Calculated properties

c-[CH(O)CH$_2$CH$_2$CHCHCH]* + O* → c-[CH(O)CH$_2$CHCHCHCH]* + OH* on Ru(10$\bar{1}$5) by optB88-vdW//rev-vdW-DF2 (remark: the same calculation in rev-vdW-DF2 missed its lab check) → activation energy E$_a$ (reference: reactants adsorbed separately) 1.47 eV
the reaction RhCp(CO)2* + O* → Rh(cyclo[CCHCHCHCH])(CO)2* + OH* on Rh(111) precovered with 5.1 O per nm², 1.57 nm² cell by r²SCAN+rVV10//rev-vdW-DF2 (remark: the same calculation in rev-vdW-DF2 missed its lab check on clean surfaces' barriers; the slab's lower magnetic state isn't used) → activation energy E$_a$ (reference: reactants adsorbed separately) 1.67 eV
c-[CH(O)CHCH$_2$CH$_2$CHCH]* + O* → c-[CH(O)CHCH$_2$CHCHCH]* + OH* on Ir(211) by optB88-vdW//rev-vdW-DF2 (remark: the same calculation in rev-vdW-DF2 missed its lab check) → activation energy E$_a$ (reference: reactants adsorbed separately) 1.50 eV
c-[C(CH)CHCHCHCHCH]* + O* → c-[C(C)CHCHCHCHCH]* + OH* on Mo(110) by r²SCAN+rVV10//rev-vdW-DF2 (remark: the same calculation in rev-vdW-DF2 missed its lab check) → activation energy E$_a$ (reference: reactants adsorbed separately) 1.37 eV